| compound | system | theory | Wiberg bond index (WBI) for the Zn-Se bond to the departing group | IAO atomic charge at the Zn centre [e] | net atomic charge of the leaving Se from IAO population analysis [e] | Wiberg bond index of the newly formed Zn–F bond |
|---|---|---|---|---|---|---|
| intermediate of the Zn(OH)(H2O)2-SeH + HF reaction (ZnSe cluster model, Zn–Se cleavage, in water) | 3 further explicit waters, etchant at 1 mol/L, a path on which the metal first binds the new group; at this point: with the bond whole and a new group other than water on the metal | ωB97M-V/SMD//B3LYP-D4 | 0.42 | 1.46 | -0.78 | 0.13 |